| Formula | Symmetry | System | Functional | Calculated largest energy gap near the Fermi level [eV] | Calculated gap between the highest occupied and lowest unoccupied levels [eV] |
|---|---|---|---|---|---|
| Au3FrRb2 | P4/mmm, tetragonal | neutral vacancy on the Au sublattice (next to 6 Au and 8 Rb), supercell of 24 atoms | HSE | 0.976 | 0.000 |